First-principles data

Crystal, System, Functional, Remark, Result
the aqueous reaction HF + GaCl2(SbH2)(H2O) → GaFCl2(H2O) + SbH3, "undissociated molecules at 1 mol/L in pure water, no explicit solvent", PBE0-D3(BJ)/SMD//B3LYP-D4, checked against only a few measurements; the continuum hydrates HF too weakly, Gibbs energy of reaction at 25 °C -12.3 kJ/mol
reaction HF + Si(OH)2(GeH3)2 → SiF(OH)2(GeH3) + GeH4 in aqueous solution, "undissociated molecules at 1 mol/L in pure water, no explicit solvent", DLPNO-CCSD(T)/CBS//B3LYP-D4 plus ωB97M-V/SMD solvation, checked against only a few measurements; the continuum hydrates HF too weakly, Gibbs energy of reaction at 25 °C -141.7 kJ/mol
reaction HF + Si(OH)(NH2)2(OSiH3) → SiF(OH)(NH2)2 + SiH3(OH) in aqueous solution, "undissociated molecules at 1 mol/L in pure water, no explicit solvent", r²SCAN-D4/SMD//B3LYP-D4, checked against only a few measurements; the continuum hydrates HF too weakly, Gibbs energy of reaction at 25 °C -38.9 kJ/mol
reaction SiF3(SiH3) + H2O → SiF3(OH) + SiH4 in aqueous solution, "undissociated molecules at 1 mol/L in pure water, no explicit solvent", LC-ωPBE-D3(BJ)/SMD//B3LYP-D4, checked against only a few measurements, Gibbs energy of reaction at 25 °C -106.5 kJ/mol
the aqueous reaction H2O2 + InCl2(SbH2)(H2O) → H2O + InCl2(OSbH2)(H2O), "undissociated molecules at 1 mol/L in pure water, no explicit solvent", LC-ωPBE-D3(BJ)/SMD//B3LYP-D4, checked against only a few measurements, Gibbs energy of reaction at 25 °C -289.7 kJ/mol
reaction Br2 + Al(OH)2(SbH2)(H2O) → SbH2Br + AlBr(OH)2(H2O) in aqueous solution, "undissociated molecules at 1 mol/L in pure water, no explicit solvent", ωB97M-V/C-PCM//B3LYP-D4, checked against only a few measurements, Gibbs energy of reaction at 25 °C -295.7 kJ/mol
the aqueous reaction HF + Si(NH2)3(OSiF3) → SiF4 + Si(OH)(NH2)3, "undissociated molecules at 1 mol/L in pure water, no explicit solvent", r²SCAN-D4/SMD//B3LYP-D4, checked against only a few measurements; the continuum hydrates HF too weakly, Gibbs energy of reaction at 25 °C -5.2 kJ/mol
the aqueous reaction CH3C(O)OOH + GeH(GeH3)(SiH3)2 → CH3COOH + GeH(SiH3)2(OGeH3), "undissociated molecules at 1 mol/L in pure water, no explicit solvent", PBE0-D3(BJ)/SMD//B3LYP-D4, checked against only a few measurements, Gibbs energy of reaction at 25 °C -314.9 kJ/mol
reaction H2O2 + GeH2(OH)(SnH3) → H2O + GeH2(OH)(OSnH3) in aqueous solution, "undissociated molecules at 1 mol/L in pure water, no explicit solvent", ωB97M-V/SMD//B3LYP-D4, checked against only a few measurements, Gibbs energy of reaction at 25 °C -358.6 kJ/mol; electronic energy of reaction -371.7 kJ/mol
the aqueous reaction Si(NH2)(OSiH3)3 + H2O → Si(OH)(NH2)(OSiH3)2 + SiH3(OH), "undissociated molecules at 1 mol/L in pure water, no explicit solvent", PBE0-D3(BJ)/SMD//B3LYP-D4, checked against only a few measurements, Gibbs energy of reaction at 25 °C 6.7 kJ/mol
solution-phase reaction H3PO4 + SiF2(OH)(OSiH3) → SiF2(OH)(OP(O)(OH)2) + SiH3(OH) (solvent: water), "undissociated molecules at 1 mol/L in pure water, no explicit solvent", r²SCAN-D4/SMD//B3LYP-D4, checked against only a few measurements, Gibbs energy of reaction at 25 °C 22.3 kJ/mol
solution reaction H2O + Ti(OH)3(OHf(OH)3) → Hf(OH)4 + Ti(OH)4 (solvent: water), "undissociated molecules at 1 mol/L in pure water, no explicit solvent", LC-ωPBE-D3(BJ)/SMD//B3LYP-D4, checked against only a few measurements, Gibbs energy of reaction at 25 °C 14.1 kJ/mol